Calculations on Na2La2SSe3 [P3m1] with DFT (PBEsol) yield a bulk elastic modulus of 37 GPa.
With DFT (PBEsol), we obtain for Cs2InCl5 [I4mm] a bulk elastic modulus of 10 GPa.
Calculations on GaAsSSe3 [P1] with DFT (PBEsol) yield a bulk elastic modulus of 20 GPa.
With DFT (PBEsol), we obtain for Rb5Na3S4 [Pm] a bulk elastic modulus of 21 GPa.
Calculations on Ba4BiTe2I [I4/mmm] with DFT (PBEsol) yield a bulk elastic modulus of 28 GPa.
Calculations on SrN3Cl [P21/m] with B3LYP+SOC yield a bulk elastic modulus of 39 GPa.
Calculations on HfNb3CN2 [Imm2] with DFT (PBEsol) yield a bulk elastic modulus of 268 GPa.
Calculations on Co4Al5Si3 [P-43m] with GAM yield a bulk elastic modulus of 153 GPa.
With HSE12, we obtain for VAuAl [P63/mmc] (remark: not the ground state) a bulk elastic modulus of 123 GPa.
With BEEF-vdW, we obtain for K2TeCl4 [I4/mmm] a bulk elastic modulus of 12 GPa.
Calculations on Fr4AgAu3S4 [C2/m] with DFT (PBEsol) yield a bulk elastic modulus of 11 GPa.
With DFT (PBEsol), we obtain for VMo [Fd-3m] a bulk elastic modulus of 241 GPa.
Calculations on PtAuAgIn [P42/mmc] with SevenNet-0 (machine-learned potential) yield a bulk elastic modulus of 137 GPa.
With PET-MAD-S 1.6 (machine-learned potential), we obtain for In2AlNSb2 [P3m1] a bulk elastic modulus of 57 GPa.
With PET-OMat-S (machine-learned potential), we obtain for V3Mo3Ni2 [R32] a bulk elastic modulus of 217 GPa.
With DFT (PBEsol), we obtain for AgIn3As2Se2 [P-4m2] a bulk elastic modulus of 55 GPa.
Calculations on Mg3CdZn2O6 [P3m1] with PET-MAD-S 1.6+D3(BJ) (machine-learned potential) yield a bulk elastic modulus of 127 GPa.
With PET-MAD-S 1.6+D3(BJ) (machine-learned potential), we obtain for Be4Mg3Se2Te5 [R3m] a bulk elastic modulus of 49 GPa.
Calculations on MgZrPtAg [F-43m] with DFT (r2SCAN) yield a bulk elastic modulus of 132 GPa.
With DFT-LDA, we obtain for TaMnIrAl [F-43m] a bulk elastic modulus of 268 GPa.
Calculations on La2Ge2Se [R-3m] with DFT (PBEsol) yield a bulk elastic modulus of 71 GPa.
With rigid-ion Morse (force field), we obtain for Zn2SiO4 [Pbam] a bulk elastic modulus of 202 GPa.
Calculations on TaV2Ir3Rh3Zn3 [Imm2] with DFT (PBEsol) yield a bulk elastic modulus of 256 GPa.
With hybrid DFT (HSE06), we obtain for Co5NiAl2 [I4/mmm] a bulk elastic modulus of 155 GPa.
With PET-OMat-S (machine-learned potential), we obtain for Cd2MnS3 [P63mc] (remark: not the ground state) a bulk elastic modulus of 55 GPa.
Calculations on RbCdInBr6 [P312] with PET-OMAD-S (machine-learned potential) yield a bulk elastic modulus of 11 GPa.
With PET-OMAD-S (machine-learned potential), we obtain for HfZrRu2As2 [P-4m2] a bulk elastic modulus of 158 GPa.
Calculations on CaOsPtSi2 [I-4m2] with hybrid DFT (HSE06) yield a bulk elastic modulus of 150 GPa.
Calculations on Mg5Hg3S8 [P3m1] with PET-OMat-S (machine-learned potential) yield a bulk elastic modulus of 53 GPa.
With DFT (PBEsol), we obtain for Ta4Mo3 [R-3m] a bulk elastic modulus of 240 GPa.
With DFT (PBEsol), we obtain for NaTlSeTe [I212121] a bulk elastic modulus of 20 GPa.
Calculations on TiPtGe [P-6m2] with SevenNet-0 (machine-learned potential) yield a bulk elastic modulus of 151 GPa.